Computed values

Formula; Case; Method; Remark; Result
clean (111) surface of Ir; "reaction WF5* → WF4* + F* (further dissociation; following WF6 → WF5* + F*; the grafted W is bonded to three Ir of the surface), 1.02 nm² cell"; transition-state theory on RPBE//r2SCAN+rVV10; not checked against measurements; "log10 of the rate constant of crossing the barrier in s⁻¹ (from the start of the path, 100 °C) 11.5; log10 of the rate constant of crossing the barrier in s⁻¹ (from the start of the path, 200 °C) 11.7; log10 of the rate constant of crossing the barrier in s⁻¹ (from the start of the path, 300 °C) 11.8; log10 of the rate constant of crossing the barrier in s⁻¹ (from the start of the path, 400 °C) 11.9"
gas-phase reaction Cu(Me-amd) → CuH + CH3NC(CH3)NCH2; Me-amd: N,N'-dimethylacetamidinate; r2SCAN+rVV10//PBE0-D3(BJ); not checked against measurements; reaction enthalpy at 298 K 164.5 kJ/mol
He–Br pair (neutral atoms, isolated); lowest electronic state found, head-on collision, by centre-of-mass energy; scalar-relativistic PBE0; not checked against measurements; "distance of closest approach (at 1000 eV) 0.237 Å; distance of closest approach (at 3000 eV) 0.1356 Å"
non-crystalline InGaZnO4 formed by cooling at 270 kelvin per picosecond; Zn atom (bonded to 5 O at 1.98 to 2.43 Å), defect-free, quenched sample 8; DFT-r2SCAN; "such values missed their lab check; a learned potential made the glass"; "quadrupole coupling C_Q of ⁶⁷Zn 21.3 MHz; field-gradient asymmetry η 0.31"